PbCrF₄ (I4/mcm, No. 140) was studied in r2SCAN+U, where its other spins edge below the valence band top equals 2.09 eV and its other spins edge above the conduction band bottom equals 0.30 eV.
Within r2SCAN, Y₆Mg₂₃S (Fm3̄m, No. 225) is found to have a mean Bader charge (Y) of 1.34 e and a mean Bader charge (S) of -1.85 e.
Within r2SCAN, YNi₂Ge₂ (I4/mmm, No. 139) is found to have a unscreened plasma energy of free electrons of 4.97 eV, a least unscreened plasma energy over polarisations of 4.50 eV, a sunlight absorbed by an opaque piece of 45 %, a daylight through a 10 nm film of 40 % and a mean interband ε2 from 800 to 2500 nm of 23.
Within r2SCAN+rVV10, Tl₃(SeH)₄ (P1̄, No. 2) is found to have a unscreened plasma energy of free electrons of 3.14 eV, a least unscreened plasma energy over polarisations of 0.64 eV, a lowest plasmon of 2.35 eV, a width of clear window above plasmon of 0.00 eV, a sunlight absorbed by an opaque piece of 67 % and a daylight through a 10 nm film of 80 %.
Within r2SCAN, Sr₂RhTaO₆ (Fm3̄m, No. 225) is found to have a highest NQR line (O) of 1.31 MHz.
ordered BaAu₂In₀.₅Al₁.₅ (P4̄m2, No. 115) was studied in r2SCAN, where its unscreened plasma energy of free electrons equals 4.43 eV, its least unscreened plasma energy over polarisations equals 3.47 eV, its lowest plasmon equals 10.52 eV, its plasmonic quality −ε1/ε2 at 633 nm equals 0.70, its sunlight absorbed by an opaque piece equals 32 % and its daylight through a 10 nm film equals 29 %.
MnPF (P1̄, No. 2) was studied in r2SCAN shifted to the HSE06 gap, where its refractive index at 589 nm (at 8° from c) equals 2.59, its refractive index at 589 nm (at 23° from b) equals 3.04 and its refractive index at 589 nm (at 36° from a) equals 3.93.
NaFe₃Cl₁₂ (R3c, No. 161) was studied in r2SCAN+U+rVV10, where its states at the Fermi level per eV per atom of its element (Fe 3d) equals 0.18 and its states at the Fermi level per eV per atom of its element (Cl 3p) equals 0.59.
Within r2SCAN, Ba₂Au₁₅Sn₂ (R3̄m, No. 166) is found to have a volume of 21.1 Å³/atom.
Within r2SCAN, Cu₂ZnSnSe₂S₂ (Fmm2, No. 42) is found to have a mean Bader basin volume (Cu) of 14.6 Å³, a mean Bader basin volume (Zn) of 14.0 Å³, a mean Bader basin volume (Sn) of 20.2 Å³, a mean Bader basin volume (Se) of 28.7 Å³ and a mean Bader basin volume (S) of 25.2 Å³.
Within r2SCAN, ScFe₄Sn₆ (I4̄2m, No. 121) is found to have a shear modulus of 28.7 GPa, a Young's modulus of 76.3 GPa, a Poisson ratio of 0.33, a density of 7.39 g/cm³, a hydrostatic bulk modulus of 75.6 GPa and a universal anisotropy index of 1.2.
Within r2SCAN+U, Li₇Ti₅O₁₂ (P1, No. 1) is found to have an electron mass (at 9° from the normal to the ac plane) of 3.5 m_e, an electron mass (at 5° from a) of 3.8 m_e and an electron mass (normal to the ab plane) of 20 m_e.
Within r2SCAN, KSr₄(BO₃)₃ (Ama2, No. 40) is found to have a bulk over shear modulus of 1.91, a longitudinal sound speed of 5.89 km/s, a transverse sound speed of 3.27 km/s, a mean sound speed of 3.64 km/s, a Debye temperature of 456 K and a minimum lattice thermal conductivity of 1.2 W/(m K).
NaAg₂Np₃S₈ (R3m, No. 160) was studied in r2SCAN+rVV10, where its sizes of spin moments (with spin-orbit coupling, Np) equals 2.72 μB.
NaSr₂NpTe₄ (P2/m, No. 10) was studied in r2SCAN+rVV10 shifted to the HSE06 gap, where its refractive index at long wavelengths equals 2.51, its electronic permittivity equals 6.28, its refractive index at 589 nm equals 2.81, its birefringence at long wavelengths equals 0.100, its birefringence at 589 nm equals 0.165 and its onset of direct absorption at 1 per μm equals 1.87 eV.
CsK₂AgBr₄ (Cmcm, No. 63) was studied in r2SCAN+rVV10, where its field gradient Vzz (Cs) equals -0.42 ×10²¹ V/m², its field gradient's asymmetry (Cs) equals 0.18, its quadrupole coupling size (Cs) equals 0.035 MHz, its highest NQR line (Cs) equals 0.008 MHz, its field gradient Vzz (K) equals 0.60 ×10²¹ V/m² and its field gradient's asymmetry (K) equals 0.20.